* BaMgBe2Cl8 (space group R-3): r2SCAN electron effective mass 0.75 electron masses
* La3Al2TiO9 (space group C2/m): r²SCAN+U mean Bader basin volume (La) 17.2 Å³, mean Bader basin volume (Al) 3.0 Å³, mean Bader basin volume (Ti) 7.2 Å³, mean Bader basin volume (O) 11.7 Å³
* Tl6MnTaS8 (space group P-43m): r²SCAN+rVV10 volume 27 Å³ per atom
* NaLiBe2F6 (space group C2/c): r2SCAN formation energy -3.3 eV per atom
* Mn6AlGe (space group Pm-3): r2SCAN formation energy -0.1 eV per atom
* VWMo (space group C2/m): r2SCAN field gradient Vzz (Mo) 1.00 ×10²¹ V/m², field gradient's asymmetry (Mo) 0.72, quadrupole coupling size (Mo) 0.532 MHz, highest NQR line (Mo) 0.147 MHz
* Y3Co3Si7 (space group Amm2): r2SCAN shear modulus 64.2 GPa, Young's modulus 166 GPa, Poisson ratio 0.29, density 5.16 g/cm³, hydrostatic bulk modulus 133 GPa, universal anisotropy index 0.04
* PbNb3S6 (space group P63/mcm): r2SCAN plasma frequency 2.15 eV, rms Fermi velocity 3.62 ×10⁵ m/s, resistivity times mean free path 38.9 ×10⁻¹⁶ Ω m², lowest plasma frequency 0.50 eV, highest plasma frequency 2.61 eV, resistivity times mean free path along best axis 26.4 ×10⁻¹⁶ Ω m²
* SrCaAuSi3 (space group Fmmm): r2SCAN mean interband ε2 from 800 to 2500 nm 15
* K3Na8Fe(NO3)2(SO4)6·6H2O (space group R-3): r²SCAN+U+rVV10 mean Bader basin volume (K) 19.2 Å³, mean Bader basin volume (Na) 8.4 Å³, mean Bader basin volume (Fe) 7.5 Å³, mean Bader basin volume (N) 6.1 Å³, mean Bader basin volume (H) 1.9 Å³, mean Bader basin volume (S) 3.5 Å³
* Zn2In2Sn (space group P4/mbm): r2SCAN absorption of a small sphere in water (400 to 700 nm) 4.1 μm²/μm³, absorption of a small sphere in water (700 to 1350 nm) 1.0 μm²/μm³
* Sc5Mg2Fe2 (space group Cmce): r2SCAN nearest neighbours (Fe–Fe) 2.12 Å, nearest neighbours (Sc–Fe) 2.71 Å, nearest neighbours (Sc–Mg) 3.17 Å
* Al2AmCl8 (space group P2/c): r²SCAN+rVV10 electron mass (along c) 0.43 m_e, electron mass (along b) 0.53 m_e, electron mass (normal to the bc plane) 1.1 m_e
* Ba(PF6)F (space group P-1): HSE06 theoretical least direct gap 8.69 eV, theoretical band gap with spin-orbit coupling 8.68 eV
* Sc3Mg2Pd (space group Cmmm): r2SCAN plasma frequency 2.62 eV, rms Fermi velocity 2.89 ×10⁵ m/s, resistivity times mean free path 22.1 ×10⁻¹⁶ Ω m², lowest plasma frequency 2.25 eV, highest plasma frequency 2.97 eV, resistivity times mean free path along best axis 18.0 ×10⁻¹⁶ Ω m²
* V3MoRu2 (space group P4/mmm): r2SCAN mean interband ε2 from 800 to 2500 nm 63
* Na2BiNpO6 (space group P21/c): HSE06 theoretical band gap 1.8 eV
* AuSn2Sb (space group R3m): r²SCAN+rVV10 mean Bader basin volume (Au) 25.8 Å³, mean Bader basin volume (Sn) 23.3 Å³, mean Bader basin volume (Sb) 31.3 Å³
* Ag3Ga2Al (space group Pmmn): r2SCAN width of hyperbolic range 0.00 eV, mean interband ε2 from 800 to 2500 nm 58
* Ba2BiCu2S5 (space group C2/m): r2SCAN bulk modulus 55 GPa
* SrRh2SiAs (space group I4mm): r2SCAN formation energy -0.9 eV per atom
* Yb4MgPd (space group F-43m): r2SCAN shear modulus 16.2 GPa, Young's modulus 42.2 GPa, Poisson ratio 0.30, density 7.97 g/cm³, hydrostatic bulk modulus 35.5 GPa, universal anisotropy index 0.15
* Ta4Ru5Ge (space group P4/mmm): r2SCAN volume 15 Å³ per atom
* Sc5ZrSn3 (space group P63/mcm): r2SCAN nearest neighbours (Sc–Sn) 2.90 Å, nearest neighbours (Sc–Sc) 3.06 Å, nearest neighbours (Zr–Zr) 3.06 Å